First-principles data

According to DFT-PBE, Zn3S2Se (P3m1) has a mean electron mass of 0.15 m_e.
According to DFT (LDA), ordered MoSe1.5Te0.5 (Imm2) has a mean electron mass of 0.73 m_e.
At the DFT-r2SCAN level, ordered ZnS0.5Se0.5 (P3m1) (ε = +3% along [11-20], all other strain components zero) shows a mean electron mass of 0.16 m_e.
At the DFT (LDA) level, ordered Mo0.5W0.5Te2 (P-6m2) shows a mean electron mass of 0.41 m_e.
At the DFT-PBEsol level, hexagonal yttrium oxide sulfide (P-3m1) shows a mean electron mass of 0.65 m_e.
At the rev-vdW-DF2 level, ordered Sn0.5Ge0.5S0.25Se0.75 (Pm) (remark: doubtful) shows a mean electron mass of 0.22 m_e.
According to DFT-PBE, Ga2AlSb3 (P3m1) (remark: doubtful: the gap is so narrow that the bands may be inverted) has a mean electron mass of 0.02 m_e.
According to TPSS, ordered Hf0.5Zr0.5O2 (I41/a) (biaxially strained by +3% in the (001) plane) has a mean electron mass of 0.82 m_e.